Within rev-vdW-DF2, the surface dissociation step IrH(PF$_3$)$_2$* + * → Ir(PF$_3$)$_2$* + H* on Al/Ir-terminated IrAl(110) is found to have an iridium-hydrogen distance in the activated complex (bond being broken) of 2.24 Å, a TS imaginary mode frequency with a frozen slab (absolute value) of 430 cm⁻¹, a net Bader charge of the adsorbate at the transition state of -0.83 e and a ZPVE correction to the forward barrier height of -0.03 eV.